DFT results

compound & theory & remark & energy gap to the next level [meV] \\
\hline
GaP doped with cadmium to 3×10¹⁶ cm⁻³ and strained by +0.32% & VASP (PBEsol) & the next with an even envelope & 16.3 \\